Mo3Ni (Pm-3n, #223), neutral V_Mo defect, 32 atoms/cell
functional: optB88-vdW
density of states within about 0.4 eV of the Fermi energy: 1.086 states/eV per atom